formula & symmetry & method & remark & result \\
\hline
Pb3S & P4/nmm & r²SCAN+rVV10 & - & decomposition energy (negative if stable) 20 meV atom⁻¹ \\
Ag2BaMnO6 & P1, no. 1 & r2SCAN meta-GGA & the magnetic order is undecided & highest magnetic moment on any atom 1.12 μ_B; volume magnetization μ_0M 0.08 T; Fermi-level spin polarization magnitude 99 %; magnetic energy difference ΔE = E_other − E_FM (lowest-energy other order) 0.0 meV per magnetic atom \\
CdSe & P42/mnm & r²SCAN+rVV10 & - & magnetic moment per atom 0.00 μB/atom \\
BaMg2Sb2 & P-3m1, no. 164 & HSEsol & - & magnetic moment per atom 0.00 μB/atom \\